α-cristobalite SiO2(101) with 4.9 single silanols per nm², band of the Mo-N stretch of N bonded to C and Mo (mixed with the C-N stretch of N bonded to C and Mo; rock of CH3 bonded to C; one mode per cell) at the reacting site after the step O-H* + Mo(NtBu)2(NMe2)2 → O-Mo(NtBu)2(NMe2)* + HNMe2, 1.6 nm² cell
functional: GGA-PBEsol
remark: the product may have lower forms
⟨d⟩ of the stretching bonds: 1.784 Å